Calculated properties

Sr3SiCl2 (space group C2/m), Se substituting for Cl, 1 in 10 by r2SCAN+SOC -> substitution energy -0.09 eV
Mo3B2 (space group P4/mbm), Nb_{Mo} (12-fold site), substitution level 1/18 by BEEF-vdW -> substitution energy -0.27 eV
ordered Ge6.5Si0.5C (space group P1), As_{Ge} (site 2 of 13), substitution level 1/26 by hybrid DFT (HSE06) -> substitution energy 0.11 eV
ZnNi4U (space group F-43m), Cu_{Zn}, substitution level 1/4 by DFT (PBEsol) -> substitution energy 0.22 eV
PbB2Se4 (space group I422), P substituting for Se, 1 in 16 by DFT-LDA (remark: doubtful: it includes the strain energy of another functional's geometry) -> substitution energy 1.46 eV
InScS2 (space group R-3m), Pb_{In}, substitution level 1/7 by DFT-LDA (remark: doubtful: it includes the strain energy of another functional's geometry) -> substitution energy 1.07 eV
Zr2CoNiSb2 (space group Fdd2), Pt substituting for Co, 1 in 4 by DFT (PBEsol) -> substitution energy 0.16 eV
TiSrP2O8 (space group C2/c), Si_{P}, substitution level 1/8 by DFT (r2SCAN) (remark: doubtful: the cell isn't fully relaxed) -> substitution energy 1.49 eV
GeAs2Te4 (space group R-3m), Tl_{Ge}, substitution level 1/4 by DFT-LDA (remark: doubtful: it includes the strain energy of another functional's geometry) -> substitution energy 0.16 eV
Ga2Ni3Ba (space group P-1), Sr_{Ba}, substitution level 1/4 by PET-MAD-S 1.6 (machine-learned potential) -> substitution energy 0.00 eV
Ti3Ta2NbRu6 (space group P-3m1), W substituting for Ta, 1 in 8 by hybrid DFT (HSE06) -> substitution energy 1.88 eV
Ga2Mo2C (space group P6_3/mmc), Ge_{Ga}, substitution level 1/16 by hybrid DFT (HSE06) -> substitution energy 0.04 eV
chalcopyrite AlCuTe2, Cr_{Al}, substitution level 1/8 by DFT (PBEsol) (remark: doubtful) -> substitution energy 1.74 eV
monoclinic NbInO4, Mo_{Nb}, substitution level 1/4 by BLYP (remark: doubtful: it includes the strain energy of another functional's geometry) -> substitution energy 3.15 eV
Ga7InTe3Se5 (space group P3m1), P_{Se} (site 3 of 5), substitution level 1/15 by DFT-LDA (remark: doubtful: it includes the strain energy of another functional's geometry) -> substitution energy 1.20 eV
Sn2Pb3S2Se3 (space group R3m), Te_{S} (next to 6 Pb), substitution level 1/8 by hybrid DFT (HSE06) -> substitution energy 0.45 eV
GaMg2 (space group P31c), In_{Ga} (site 1 of 2), substitution level 1/18 by PET-OMat-S (machine-learned potential) (remark: doubtful) -> substitution energy 0.29 eV
AlB2-type TaB2 (space group P6/mmm), Br substituting for B, 1 in 16 by PET-OMat-S (machine-learned potential) -> substitution energy 8.78 eV
Hf3Sc2N4 (space group P-3m1), W_{Hf} (3-fold site), substitution level 1/12 by DFT (PBEsol) -> substitution energy 1.25 eV
Ni2Hf3Si4 (space group C2/m), As_{Si} (3-fold site), substitution level 1/12 by optB88-vdW (remark: doubtful: it includes the strain energy of another functional's geometry) -> substitution energy 0.78 eV
pyrochlore Ti2Gd2O7, Ta_{Ti}, substitution level 1/8 by DFT (PBEsol) -> substitution energy 1.10 eV
HgPdTl2Cl6 (space group C2/m), In_{Tl}, substitution level 1/6 by hybrid DFT (HSE06) (remark: doubtful: it includes the strain energy of another functional's geometry) -> substitution energy 0.51 eV
LaSbP2 (space group Cm), Ca_{La}, substitution level 1/9 by DFT (PBEsol) -> substitution energy 1.39 eV
In4PdSr (space group P2_1/m), La_{Sr}, substitution level 1/4 by PET-OMat-S (machine-learned potential) -> substitution energy -0.46 eV